According to DFT (PBEsol), the band of the Si-O stretch of OH bonded to Si (one mode per cell) at the reacting site after the step O-SiMe3* + GaMe3 → O-GaMe2* + SiMe4 (earlier: SiMe3(NMe2) binds at O-H and loses NMe2 as HNMe2) on hydroxylated α-cristobalite SiO₂(101) (single silanols, 4.9 OH/nm²) (1.6 nm² surface cell) (remark: not checked against measurements; the product may have lower forms) has an infrared band strength per cell for out-of-plane polarisation of 45 km/mol.